1. LuThAl6 (space group P-6m2), neutral He interstitial, 24-atom cell, from the pure elements: PBEsol E_form 2.95 eV
2. BeBr2 (space group Ibam), neutral Br vacancy, 30-atom cell, Br-rich: PBEsol+D3(BJ) (remark: doubtful: it includes the strain energy of another functional's geometry) E_form 4.13 eV
3. MoReS2Te2 (space group Imm2), neutral Te vacancy (next to 1 Mo and 2 Re), 24-atom cell, from the pure elements: PBEsol E_form 2.39 eV
4. YInGa₂O₆ (space group R3, no. 146), neutral antisite In on the Y sublattice, vs. pure elements, 40 atoms/cell: PET-OMat-S+D3(BJ) (machine-learned potential) E_form 4.77 eV